cubic Y2O3 [Ia-3], Al on Y's site, charge +1, spin 1/2, on the Y site with 6 O at a mean 2.28 Å, about C1 symmetry, nucleus: Y with 6 O at 2.23 to 2.40 Å, 2.34 Å from the atom with the most spin | PBEsol on HSE06 geometries (remark: the isotropic part lacks core polarization) | A_iso(⁸⁹Y): 4.02 MHz | axial component b of the ⁸⁹Y hyperfine tensor (where A∥ = a + 2b): -0.08 MHz